DFT results

transition-state theory on rev-vdW-DF2//r2SCAN+rVV10 (no better than guessing on published processes) predicts that the initial uptake of HfCl4 after the inhibitor bis(dimethylamino)dimethylsilane (100 Pa; a layer with a one-molecule gap in each cell wherever it stays) on bare W(110) versus amorphous Si3N4 with surface densities of 4.3 nm⁻² NH2 and 4.3 nm⁻² NH (at 10 Pa precursor) (remark: this method missed its lab check on sticking probabilities; first steps on ideal surfaces, not a film's selectivity; one patch of a glass that a learned potential made; the slab has a lower form; this approach missed its lab check on selectivity; uptake on Si3N4 may be too high; uptake on W(110) may be too high) has a log10 of the ratio of the uptake rate on W(110) to that on Si3N4 at 150 °C of 0.0, a log10 of the ratio of the uptake rate on W(110) to that on Si3N4 at 250 °C of 0.0 and a log10 of the ratio of the uptake rate on W(110) to that on Si3N4 at 350 °C of 0.0.